Calculated properties

| formula | space group | functional | remark | energy of mixing from InSb and InN in the F-43m structure [meV/atom] |
|---|---|---|---|---|
| In2SbN | P-4m2, tetragonal | PBEsol | doubtful: the cell and its end members may not have kept one structure | 298.6 |